DFT results

At the PBEsol level, a single Rh adatom on two layers of pseudomorphic Ru on Rh(111) (remark: the added element's arrangement is assumed) shows a distance to the nearest Ru atom (at the easiest hop's saddle) of 2.40 Å, a height above the clean surface's outermost atom (at the easiest hop's saddle) of 1.94 Å, a Bader charge (at the easiest hop's saddle) of -0.15 e and a magnitude of its Hirshfeld spin moment (at the easiest hop's saddle) of 0.00 μB.